Calculated properties

[ωB97M-V//ωB97X-D3(BJ)] pre-reactive complex for gas-phase ligand exchange between WBr₅ and SiH₃N(CH₃)₂ to give W(N(CH₃)₂)Br₄ and SiH₃Br, doublet state (remark: not checked against measurements; strong spin-orbit coupling is left out): relative enthalpy at 298 K (vs. separated reactants) = -69.7 kJ/mol
[PBE0-D3(BJ)//ωB97X-D3(BJ)] pre-reactive complex for gas-phase ligand exchange between IrCl₃ and SiH₃N(CH₃)₂ to give Ir(N(CH₃)₂)Cl₂ and SiH₃Cl, in the S = 1 spin state (remark: not checked against measurements; strong spin-orbit coupling is left out): relative enthalpy at 298 K (vs. separated reactants) = -173.8 kJ/mol